First-principles data

1. ferroelectric orthorhombic HfO2, palladium interstitial (Pd_{i}): DD-RSH-CAM dNN(Pd–O) at q = +4 1.92 angstrom, dNN(Pd–O) at q = +2 1.93 angstrom, dNN(Pd–O) at q = +1 2.03 angstrom, dNN(Pd–O) at q = 0 2.16 angstrom, dNN(Pd–O) at q = -2 2.30 angstrom, dNN(Pd–O) at q = -3 2.31 angstrom